First-principles data

Compound, Case, Theory, Remark, Isotropic ¹⁷O hyperfine coupling [MHz], Principal ¹⁷O hyperfine value (smallest in size) [MHz], Principal ¹⁷O hyperfine value (middle in size) [MHz], Principal ¹⁷O hyperfine value (largest in size) [MHz]
low-density a-InGaZnO4 (ρ = 4.75 g/cm³), "O atom (neighbours In at 2.05 Å (which has 3 O), In at 2.06 Å (5 O), In at 2.09 Å (4 O); 4.13 Å from the defect) at an O vacancy (charge +1; the missing O was bonded to 2 In and 1 Zn; nearest metals In at 2.1 Å, Zn at 2.4 Å, Zn at 2.8 Å, Zn at 3.7 Å and Ga at 4.0 Å)", LAK on r2SCAN geometries, not checked against measurements; a learned potential made the glass; this form is never the stable one in HSE06, -53.1, -41.7, -42.0, -75.7
a-InGaZnO (In:Ga:Zn = 2:3:1), "O atom (neighbours Ga at 1.89 Å (which has 5 O), Zn at 2.11 Å (4 O), In at 2.11 Å (4 O), Zn at 2.13 Å (4 O); 3.5 Å from the defect) at an O vacancy holding one H (charge 0; as H on metal; the missing O was bonded to 1 In, 1 Ga and 1 Zn; nearest metals Ga at 1.9 Å, Zn at 2.0 Å, In at 2.1 Å, In at 3.2 Å and In at 3.2 Å)", HSE06 on r2SCAN geometries, not checked against measurements; a learned potential made the glass; it may ionize in a larger cell; this form is never the stable one in HSE06, -42.1, -32.0, -32.3, -61.9